DFT results

Task: estimate the DFT-r2SCAN result for MgZnO2(Pmc21):Mo_Zn 6.25%, 1.3×10²¹ cm⁻³ (ordered alloy, periodic array of neutral dopants, at the undoped r2SCAN lattice, third-lowest competing form, site symmetry m) (remark: not checked against measurements).
Answer: energy relative to the preferred form with site symmetry 1 0.29 eV, average Mo nearest-neighbor distance 2.038 Å, shortest distance from Mo to an atom in its first coordination shell 1.970 Å, d_max(Mo–NN) 2.154 Å, deviation of the molybdenum position from the ideal site 0.35 Å and total magnetization per dopant atom 1.03 μB